bare Mo(211), recoil ejection of Mo from the surface, kick along the outward normal to the Mo atom, which has 8 Mo-Mo bonds to the surface and is outermost, 0.97 nm² cell at 0 K / r²SCAN molecular dynamics (remark: not checked against measurements) / outward kinetic energy left to the Mo once it has escaped (estimated after a recoil of 7.444 eV) 0.31 eV / outward kinetic energy left to the Mo once it has escaped (estimated after a recoil of 9.891 eV) 2.80 eV